Computed values

Formula, System, Theory, Remark, Adsorption energy (negative if bound) [eV]
"(2,4-dimethylpentadienyl)(ethylcyclopentadienyl)ruthenium adsorbed on α-cristobalite SiO2(101) with 4.9 single silanols per nm²", "intact molecule, surface coverage 0.61 nm^-2", ωB97M-V//r2SCAN+rVV10, the same calculation in r2SCAN+rVV10 missed its lab check, -1.10